First-principles data

We ran r²SCAN+rVV10 on the reaction N (adatom) + Sb (top layer) → N (top layer) + Sb (adatom) (incorporation of an adatom) on bare GaSb(110) (cell cross-section 1.58 nm² parallel to the surface) and found that its mean N–host bond length (N as an adatom) is 1.96 angstrom.
We ran r²SCAN on Te_O in alpha-alumina (R3̄c) (μ_tot(q = -1) = 1 μB, μ_tot(q = -2) = 0 μB) (remark: one charge is never the lowest (negative U); from an extrapolated curve; such barriers missed their lab check, and real ones can be far lower) and found that its Marcus barrier for electron capture in charge state -1 is 0.34 eV.
When Sc on Hf's site next to Ta on Hf's site in monoclinic HfO2 (P21/c) (charge +1, spin 1/2, about C1 symmetry, nucleus: Sc with 7 O at 2.05 to 2.31 Å, part of the defect, 2.19 Å from the atom with the most spin) is calculated with DD-PBE0 on HSE06 geometries (remark: transition-metal guests' couplings missed their lab check), the Fermi contact hyperfine coupling of ⁴⁵Sc is -11.8 MHz and the b(⁴⁵Sc) (where A_∥ = a + 2b) is -0.32 MHz.
When an In atom (neighbours O at 2.12, 2.15, 2.19, 2.20, 2.22 and 2.26 Å; nearest metal Zn at 2.89 Å) in amorphous In-Zn oxide (In:Zn = 5:1) (defect-free, quenched sample 7) is calculated with LAK ΔSCF on r²SCAN geometries (remark: not checked against measurements; a learned potential made the glass), the In 3d core-level binding energy shift relative to the In average in the defect-free film is -0.31 eV.
When the reaction CHCCHCHCHCC* → CCCHCHCHCC* + H* on Rh(100) is calculated with RPBE//rev-vdW-DF2 (remark: not checked against measurements), the ΔE_r (each adsorbed species calculated separately) is 0.34 eV.
When Nb_Dy in bixbyite dysprosium oxide (substitutional site 8a, coordination number 6 with O ligands, mean bond length at the site 2.28 Å) is calculated with HSE, the zero-phonon energy for hole capture at a centre of charge +1 is 3.60 eV, the E_rel (h⁺ capture at q = +1) is 1.08 eV, the mean energy of the phonons coupled to hole capture by a centre of charge +1 is 70 meV, the lower bound on the electron–phonon coupling strength (Huang–Rhys S) for hole capture at defect charge +1 is 15.3, the classical energy barrier for hole capture by multiphonon emission at charge +1 is 1.48 eV and the luminescence peak if a centre of charge +1 captures a hole radiatively is 2.53 eV.
We ran GGA-PBEsol on Ar at the Mo(110)/bcc Ta(110) coincidence interface (one impurity atom per 0.63 nm², near-coincidence match of 9:8 surface cells, in-plane rotation 19.5°, misfit accommodated by straining the tantalum 1.1% and 1.1%) (remark: the same calculation in r2SCAN missed its lab check; an idealized interface, with no sites tried inside the Ta; an atom of the conductor has entered the other material) and found that its Rice-Wang ΔW_sep per solute, solute retained on the cleaved Ta surface (< 0 embrittling) is -7.94 eV.
When Mn in place of Ti at the (101) twin boundary in C54-phase TiSi₂ (2.49 solute atoms nm⁻², cell setting with a shortest and c longest) is calculated with LDA + Landauer transport (remark: the same calculation in r2SCAN missed its lab check on pure metals' clean boundaries; what a magnetic solute adds depends strongly on the functional; the functionals differ on the solute's moment; may not be converged; its magnetic state is unsure), the change in specific resistance relative to the clean grain boundary is 1.13 fΩ m², the RA product is 2.10 fΩ m², the mean reflection coefficient for electrons is 57.4 % and the Landauer–Büttiker conductance per unit area is 0.2731 ×10¹⁵ S/m².